Simulation summary

Task: estimate the one-shot HSE06 on r2SCAN+rVV10 orbitals and geometries result for a free-standing (10-10) film of 6 cation layers cut from wurtzite (P63mc) AlN (2×1 cell, with 3 HF taken up on each face per 31 Å² cell) (remark: this method missed its lab check; some molecules are loosely bound and turn easily; sensitive to the arrangement of H; the k-mesh can miss a band edge).
Answer: ionisation energy (from the bulk band edge, mean of both faces) 9.07 eV

Q: What does HSE06 hybrid DFT give for a Ga vacancy near the interface of Al2O3 on GaN(0001) (6.1 Å into the GaN from interface 1, the Ga face, (0001), of GaN against Al2O3, at a site bonded to 4 N, Fermi level at the VBM of GaN, against α-Ga) (remark: one site in one model; a hybrid's energy for a metal is a doubtful reference; not checked against measurements)?
A: The formation energy (charge 0) is 7.91 eV, the formation energy (charge -1) is 9.31 eV and the formation energy (charge -2) is 11.13 eV.

Task: estimate the one-shot HSE06 on r2SCAN+rVV10 orbitals and geometries result for a free-standing (10-10) film of 6 cation layers cut from wurtzite (P63mc) GaN (2×1 cell, with 3 H2O taken up on each face per 33 Å² cell) (remark: not checked against measurements; some molecules are loosely bound and turn easily; sensitive to the arrangement of H; the k-mesh can miss a band edge).
Answer: electron affinity (from the bulk band edge, mean of both faces) 3.72 eV

Task: estimate the r2SCAN+rVV10 result for the reaction N-H* + Ru(PhEt)(Et-chd) → N-Ru(Et-chd)(PhEt·H)* (Ru(PhEt)(Et-chd) = (1-ethyl-1,4-cyclohexadiene)(ethylbenzene)ruthenium) at a full inhibitor layer of acetylacetone (enol) (bound by Hacac + NH2* → C5H7O2* + NH3; 3.4 per nm²), less one molecule per cell, on amorphous Si3N4 with 4.3 NH2 and 4.3 NH per nm² (1.16 nm² cell) (remark: one patch of a glass that a learned potential made; the slab has a lower form).
Answer: Bader charge of the reacting N atom at the transition state -1.73 e, Bader charge of the reacting H atom at the transition state 0.25 e, Bader charge of the reacting Ru atom at the transition state 0.71 e and Bader charge of the reacting C atom at the transition state -0.10 e

Q: What does transition-state theory on RPBE//r2SCAN+rVV10 give for the reaction PH3(g) → PH2* + H* (dissociative adsorption; PH2 goes to the Ga atom and H to the P atom) at the two atoms of one dimer (bare Ga and bare P) on bare GaP (001) slab with a mixed-dimer 2×4 reconstruction (2.36 nm² surface cell) (remark: r2SCAN+rVV10 missed its lab check on barriers)?
A: The log10 of the rate of crossing the barrier in s⁻¹ (from the gas at 1 Torr, per free site, 400 °C) is -2.4, the log10 of the rate of crossing the barrier in s⁻¹ (from the gas at 1 Torr, per free site, 550 °C) is -1.4, the log10 of the rate of crossing the barrier in s⁻¹ (from the gas at 1 Torr, per free site, 700 °C) is -0.7, the log10 of the rate constant of crossing the barrier in s⁻¹ (from the adsorbed state, 400 °C) is 6.0 and the log10 of the rate constant of crossing the barrier in s⁻¹ (from the adsorbed state, 550 °C) is 7.2.

Q: What does r2SCAN meta-GGA give for the Σ3 (55-4)/(-1-18)[1-10] asymmetric tilt grain boundary in bcc Mo?
A: The radius of the largest interstitial hole, to the nearest nucleus is 2.09 Å.

Task: estimate the r2SCAN meta-GGA result for an O atom (bonded to 3 Ga; 3.29 Å from the defect) at interstitial H (charge -1; as H on metal; nearest metals Ga at 1.5 Å, Ga at 3.0 Å, Ga at 3.1 Å, Ga at 3.1 Å and Ga at 3.2 Å) in glassy Ga2O3 (remark: not checked against measurements; a learned potential made the glass; usually not the lowest form at this charge; without the cell's charged background, about 0.2 eV higher per unit of positive charge; with the core hole its sign may differ).
Answer: initial-state O 1s binding-energy shift (relative to its element's mean in the defect-free film) 0.19 eV and initial-state O 1s binding-energy shift (relative to the same atom without the defect) -0.20 eV

Q: What does scalar-relativistic r2SCAN give for a free pair of neutral cadmium and osmium atoms (lowest electronic state found, classical scattering, repulsive part of the potential, vs. center-of-mass energy) (remark: not checked against measurements)?
A: The momentum-transfer cross section (at 100 eV) is 5.44 Å², the momentum-transfer cross section (at 300 eV) is 3.52 Å², the momentum-transfer cross section (at 1000 eV) is 2.05 Å² and the momentum-transfer cross section (at 3000 eV) is 1.17 Å².